[optPBE-vdW] orthorhombic Ta5Ru6Pt in Immm, (001) surface plane, 19.0 Å thick layer (remark: doubtful: it includes the strain energy of another functional's geometry): surface energy = 2.70 J/m2
[BLYP] monoclinic RuPS in P2_1/c, (001) surface plane, 8.1 Å thick layer (remark: doubtful: it includes the strain energy of another functional's geometry): surface energy = 0.61 J/m2
[r²SCAN+rVV10] TlFeS2 in C2/m, (100) surface, 10.1 Å film (remark: not the ground state; doubtful): surface energy = 0.40 J/m2
[DFT (LDA)] cubic TlCl in Fm-3m, (110) surface plane, 11.2 Å thick layer (remark: doubtful: it includes the strain energy of another functional's geometry): surface energy = 0.26 J/m2
[SevenNet-l3i5 (machine-learned potential)] wurtzite CdO in P6_3mc, (11-20) surface plane, 9.1 Å thick layer: surface energy = 0.72 J/m2; vs experimental value: CdO (Fm-3m): mean surface energy 0.5 J/m² (rough surface enthalpy from heat of dissolution of powder, heat of solution calorimetry)
[BEEF-vdW] tetragonal RhCoNiAl3 in P4mm, (110) surface plane, 4.1 Å thick layer (remark: doubtful: it includes the strain energy of another functional's geometry): surface energy = 1.96 J/m2
[N12] tetragonal YSc4Ir5 in P4/mmm, (101) surface plane, 9.5 Å thick layer (remark: doubtful: it includes the strain energy of another functional's geometry): surface energy = 2.38 J/m2
[DFT-PBEsol] Mn3Rh in Pm-3m, (111) surface, 10.3 Å film (remark: doubtful): surface energy = 2.54 J/m2
[DFT-PBEsol] Sc4Pd2AgIn in R-3m, (10-10) surface, 6.8 Å film: surface energy = 1.39 J/m2
[DFT (r2SCAN)] rhombohedral In2CoNiSb2 in R3m, (11-20) surface plane, 4.3 Å thick layer: surface energy = 0.84 J/m2
[DFT-PBEsol] cubic W in Pm-3n, (311) surface plane, 5.9 Å thick layer: surface energy = 3.89 J/m2; vs experimental value: W (Im-3m): mean surface energy 2.9 J/m²
[DFT (r2SCAN)] Ta5W3 in P4/mmm, (110) surface, 4.6 Å film: surface energy = 2.91 J/m2